First-principles data

Compound & Symmetry & Functional & Result \\
\hline
Sr4MnO5 & I4/m, no. 87 & r2SCAN+U & largest local moment 4.38 μB; magnetic polarization J 0.00 T; ferromagnetic stabilization energy relative to the lowest competing magnetic order -6.1 meV per magnetic atom \\
MnRu2O6 & P42/mnm & r2SCAN+U & net magnetic moment μ 0.00 μB/atom \\
ScWO4 & P-1, no. 2 & r2SCANh & calculated band gap Eg 1.89 eV \\
La4Mg3FeNi16 & P-43m, no. 215 & DFT (r2SCAN) & ρ 7.67 g/cm³; cohesive energy 4.35 eV/atom; DOS at the Fermi level 0.761 per eV per atom \\